Computed values

| Crystal | Space group | Functional | Remark | net magnetization [μB/atom] | experimental value |
|---|---|---|---|---|---|
| fcc Ca | - | r2SCAN+rVV10 | - | 0.00 | - |
| Zn2FeGaTi2(PO4)6 | R3 | r2SCAN+U | the magnetic order is undecided | 0.14 | - |
| Ba2MoO3F4 | Cc | r2SCAN meta-GGA | - | 0.00 | - |
| TaTeS | P2/m | r2SCAN meta-GGA | - | 0.00 | - |
| Cu3AsTe4 | I-42m | r2SCAN+rVV10 | - | 0.00 | - |
| Fe3Co | P6_3/mmc | r2SCAN meta-GGA | - | 2.50 | Fe3Co (phase not stated): saturation moment per atom 2.5 μB (approximate peak value of Fe-Co alloys near this composition) |
| gadolinite-(Y) (Y2Be2FeSi2O10) | - | r2SCAN meta-GGA | the magnetic order is undecided | 0.24 | - |
| tetragonal LaC2 | I4/mmm | r2SCAN+rVV10 | - | 0.00 | - |
| ScTaC | Pmmn | r2SCAN meta-GGA | - | 0.00 | - |
| CaPdF4 | I4/mcm | r2SCAN meta-GGA | - | 0.00 | - |
| Ti3Nb2MoB4 | P2/m | r2SCAN meta-GGA | - | 0.00 | - |
| Ca3Ti2O7 | Cmc2_1 | DFT (PBEsol) | - | 0.00 | - |
| MgV4O8 | Imm2 | r2SCAN+U | - | 0.00 | - |
| Cr3S4-type Co3Se4 | - | r2SCAN meta-GGA | - | 0.00 | - |
| Ca3GaN3 | P21/c | r2SCAN meta-GGA | - | 0.00 | - |
| Ca16N8BrF7 | P-1 | HSE06 hybrid DFT | - | 0.00 | - |
| C6N16 | P6_3/m | r2SCAN+rVV10 | - | 0.00 | - |
| ordered Mg0.8Zn0.2Se | P3m1 | r2SCAN+rVV10 | - | 0.00 | - |
| BaBe(PO4)F | Cc | r2SCAN+rVV10 | - | 0.00 | - |
| pyrochlore Bi2Sn2O7 | - | HSE06 hybrid DFT | - | 0.00 | - |
| Zr2TiN | Immm | DFT (PBEsol) | - | 0.00 | - |
| Ag2ZnGeTeS3 | P1 | r2SCAN+rVV10 | - | 0.00 | - |
| CuZn8Ta15N32 | C2 | r2SCAN meta-GGA | - | 0.00 | - |
| Ti2N | P4/nmm | r2SCAN meta-GGA | - | 0.00 | - |